According to scalar-relativistic r2SCAN, a neutral Ne atom interacting with a neutral S atom in vacuum (lowest-energy electronic state found) has a highest occupied orbital energy (0.35 Å apart) of -2.79 eV, a highest occupied orbital energy (0.4 Å apart) of -3.79 eV, a highest occupied orbital energy (0.45 Å apart) of -4.63 eV, a highest occupied orbital energy (0.5 Å apart) of -5.08 eV, a highest occupied orbital energy (0.6 Å apart) of -5.50 eV and a highest occupied orbital energy (0.7 Å apart) of -4.88 eV.

At the DFT (r2SCAN) level, an In atom (bonded to 6 O; 3.76 Å from the defect) at interstitial H (charge -1; as H on metal; nearest metals In at 1.8 Å, In at 1.9 Å, In at 2.8 Å, In at 2.9 Å and In at 3.5 Å) in amorphous In2O3 (remark: not checked against measurements; a learned potential made the glass; usually not the lowest form at this charge; without the cell's charged background, about 0.2 eV higher per unit of positive charge; with the core hole its sign may differ) shows an initial-state In 1s binding-energy shift (relative to its element's mean in the defect-free film) of -0.12 eV and an initial-state In 1s binding-energy shift (relative to the same atom without the defect) of 0.05 eV.